DFT results

Calculations on dreyerite (bismuth vanadate) ([001] axis strained uniaxially by +3%) with r²SCAN yield a total energy per atom referenced to zero strain of 7.908 meV/atom and a uniaxial tensile stress (negative in compression) of 5.792 GPa.